First-principles data

DFT (PBEsol) gives a neutral Cd vacancy (site 4 of 4) in Cd4Hg2S5Se in P3m1 (36-atom cell, from the pure elements) an E_form of 3.7 eV.

hybrid DFT (HSE06) predicts that a neutral Au-on-Zn antisite (Au(Zn)) in RuAuZn2 in P4/mmm, #123 (supercell size: 32 atoms, reference: pure elements) (remark: doubtful: it includes the strain energy of another functional's geometry) has an E_form of 1.6 eV.

DFT-LDA gives a neutral native Ca interstitial (Ca(i)) in Ca4Sn3GeN8 in R-3m, #166 (supercell size: 32 atoms, reference: pure elements) (remark: doubtful: it includes the strain energy of another functional's geometry) an E_form of 4.4 eV.

DFT-LDA predicts that a neutral missing Au atom (v(Au)) in SrAuBi in P6_3mc, #186 (supercell size: 24 atoms, reference: pure elements) (remark: doubtful: it includes the strain energy of another functional's geometry) has an E_form of 0.8 eV.

DFT (r2SCAN) predicts that a neutral missing Ca atom (v(Ca)) (next to 3 Ca, 1 La and 12 Zn) in Ca3LaZn8 in P3, #143 (supercell size: 36 atoms, reference: pure elements) has an E_form of 1.2 eV.

DFT (PBEsol) gives a neutral Hf-on-Zr antisite (Hf(Zr)) in Hf2ZrAgN in P4/mmm, #123 (supercell size: 30 atoms, reference: pure elements) an E_form of 0.1 eV.

hybrid DFT (HSE06) gives a neutral Se-on-S antisite (Se(S)) (site 1 of 2) in Cd5S3Se2 in C2, #5 (supercell size: 30 atoms, reference: pure elements) (remark: doubtful: it includes the strain energy of another functional's geometry) an E_form of 0.1 eV.

DFT (r2SCAN) predicts that a neutral Sr vacancy in Sr2AuIn6 in P-3 (27-atom cell, from the pure elements) has an E_form of 2.3 eV.

DFT (PBEsol) predicts that a neutral missing Ga atom (v(Ga)) (site 2 of 3) in InGa5As6 in P-4m2, #115 (supercell size: 24 atoms, reference: pure elements) has an E_form of 3.3 eV.

SevenNet-0+D3(BJ) (machine-learned potential) predicts that a neutral Ti-on-Ge antisite (Ti(Ge)) in ZrTi2GeO8 in Cmm2, #35 (supercell size: 48 atoms, reference: pure elements) has an E_form of -4.4 eV.

r²SCAN+SOC gives a neutral Ir-on-Nb antisite in NbIr2Rh in P4/mmm (32-atom cell, from the pure elements) an E_form of 3.4 eV.

DFT (PBEsol) gives a neutral interstitial Cu atom (Cu(i)) in Cs2CaCd2S4 in C2/m, #12 (supercell size: 36 atoms, reference: pure elements) (remark: doubtful: it relaxed to a cell whose proportions differ from the given one's by over 8%) an E_form of 1.9 eV.

MACE-MPA-0 (machine-learned potential) gives a neutral missing Y atom (v(Y)) in YTaAl in P4/nmm, #129 (supercell size: 24 atoms, reference: pure elements) an E_form of 3.1 eV.

r²SCAN+rVV10 predicts that a neutral native La interstitial (La(i)) in LaSAt in R-3m, #166 (supercell size: 24 atoms, reference: pure elements) (remark: doubtful: it includes the strain energy of another functional's geometry) has an E_form of 1.0 eV.

r²SCAN+rVV10 gives a neutral In interstitial in In4Ga2AlP7 in Cm (42-atom cell, from the pure elements) (remark: doubtful) an E_form of 4.4 eV.

r²SCAN+D3(BJ) gives a neutral Si-on-C antisite (Si(C)) (next to 4 Si) in TiSi4C5 in I-4, #82 (supercell size: 40 atoms, reference: pure elements) an E_form of 3.1 eV.

rev-vdW-DF2 gives a neutral missing S atom (v(S)) (6-fold site) in Bi2Sb2S3Te3 in C2/m, #12 (supercell size: 30 atoms, reference: pure elements) an E_form of 2.1 eV.

DFT (PBEsol) gives a neutral missing Ir atom (v(Ir)) in Ir3In7 in Im-3m, #229 (40-atom supercell, Ir-rich conditions) (remark: doubtful) an E_form of 0.5 eV.

r²SCAN+rVV10 predicts that a neutral missing Ni atom (v(Ni)) (next to 2 Au, 3 Bi, 3 In and 6 Ni) in Ni3AuInBi in P3m1, #156 (supercell size: 36 atoms, reference: pure elements) has an E_form of -0.5 eV.

DFT (r2SCAN) gives a neutral Mg-on-Rh antisite (Mg(Rh)) (next to 4 In and 4 Mg) in Mg2Rh3In in Cmmm, #65 (supercell size: 54 atoms, reference: pure elements) (remark: doubtful) an E_form of 0.5 eV.

SCAN+rVV10 predicts that a neutral missing Al atom (v(Al)) (3-fold site) in LuAl3C3 in P6_3/mmc, #194 (supercell size: 56 atoms, reference: pure elements) (remark: doubtful: it includes the strain energy of another functional's geometry) has an E_form of 5.4 eV.

DFT (PBEsol) gives a neutral Ge vacancy in Li2CaGe in Fm-3m (64-atom cell, from the pure elements) an E_form of 4.1 eV.

DFT-LDA predicts that a neutral missing Ca atom (v(Ca)) (next to 6 Ge) in CaInGe in P6_3/mmc, #194 (supercell size: 36 atoms, reference: pure elements) (remark: doubtful: it includes the strain energy of another functional's geometry) has an E_form of 2.8 eV.

DFT (r2SCAN) predicts that a neutral V-on-Mo antisite (next to 1 V and 7 W) in VW5Mo6 in Immm (24-atom cell, from the pure elements) has an E_form of -0.3 eV.